Calculated properties

| formula | symmetry | functional | result |
|---|---|---|---|
| Ba2IrO4 | P4/mmm | DFT (r2SCAN) | number of electrons in occupied 5p states per Ba atom 5.9; Ba 5p-band center vs. VBM (occupied states) -11.86 eV; number of electrons in occupied 5d states per Ir atom 6.6; Ir 5d-band center vs. VBM (occupied states) -3.72 eV; number of electrons in occupied 2p states per O atom 5.0; O 2p-band center vs. VBM (occupied states) -3.01 eV |
| monoclinic KAgN2O6 | #14 | DFT (r2SCAN) | number of electrons in occupied 2p states per O atom 4.5; O 2p-band center vs. VBM (occupied states) -3.85 eV |
| La21Fe8C12Sb7 | Fm-3m | DFT (r2SCAN) | number of electrons in occupied 5d states per La atom 2.1; mean energy of the filled lanthanum 5d states measured from the Fermi level -2.09 eV; number of electrons in occupied 4f states per La atom 0.2; mean energy of the filled lanthanum 4f states measured from the Fermi level -1.77 eV; number of electrons in occupied 3d states per Fe atom 6.6; mean energy of the filled iron 3d states measured from the Fermi level -2.60 eV |
| tetragonal Ir4NbLa2Si3 | #115 | DFT (r2SCAN) | number of electrons in occupied 5d states per Ir atom 8.0; mean energy of the filled iridium 5d states measured from the Fermi level -3.36 eV; number of electrons in occupied 3p states per Si atom 2.8; mean energy of the filled silicon 3p states measured from the Fermi level -4.00 eV |
| trigonal RhSi2O13P3 | #150 | DFT (r2SCAN) | number of electrons in occupied 2p states per O atom 4.9; O 2p-band center vs. VBM (occupied states) -4.86 eV |
| monoclinic HfCu2TeSeS | #12 | DFT (r2SCAN) | number of electrons in occupied 3d states per Cu atom 9.7; Cu 3d-band center vs. VBM (occupied states) -2.92 eV; number of electrons in occupied 5d states per Hf atom 2.9; number of electrons in occupied 5s states per Te atom 1.7; Te 5s-band center vs. VBM (occupied states) -12.18 eV; number of electrons in occupied 5p states per Te atom 4.6 |
| orthorhombic Ta2ZnO6 | #60 | DFT (r2SCAN) | number of electrons in occupied 3d states per Zn atom 9.9; Zn 3d-band center vs. VBM (occupied states) -4.02 eV; number of electrons in occupied 5d states per Ta atom 2.3; Ta 5d-band center vs. VBM (occupied states) -3.93 eV; number of electrons in occupied 2p states per O atom 5.0; O 2p-band center vs. VBM (occupied states) -2.58 eV |
| monoclinic Pd3Sb2Se2 | #12 | DFT (r2SCAN) | number of electrons in occupied 4p states per Se atom 4.4; mean energy of the filled selenium 4p states measured from the Fermi level -3.41 eV |
| tetragonal Ga2Ta3 | #127 | DFT (r2SCAN) | number of electrons in occupied 5d states per Ta atom 4.0; mean energy of the filled tantalum 5d states measured from the Fermi level -2.12 eV; number of electrons in occupied 4s states per Ga atom 1.0; mean energy of the filled gallium 4s states measured from the Fermi level -7.59 eV; number of electrons in occupied 4p states per Ga atom 2.4; mean energy of the filled gallium 4p states measured from the Fermi level -3.40 eV |
| Mg2RhIr | Cm | DFT (r2SCAN) | number of electrons in occupied 4d states per Rh atom 8.7; mean energy of the filled rhodium 4d states measured from the Fermi level -2.52 eV; number of electrons in occupied 5d states per Ir atom 8.4; mean energy of the filled iridium 5d states measured from the Fermi level -2.71 eV |
| monoclinic Ni2UO10P2 | #12 | r2SCAN+U | number of electrons in occupied 3d states per Ni atom 8.2; Ni 3d-band center vs. VBM (occupied states) -2.60 eV; number of electrons in occupied 6d states per U atom 1.7; U 6d-band center vs. VBM (occupied states) -4.17 eV; number of electrons in occupied 5f states per U atom 2.4; U 5f-band center vs. VBM (occupied states) -2.46 eV |
| tetragonal In5Ti4Hf | #123 | DFT (r2SCAN) | number of electrons in occupied 5p states per In atom 2.4; mean energy of the filled indium 5p states measured from the Fermi level -3.20 eV |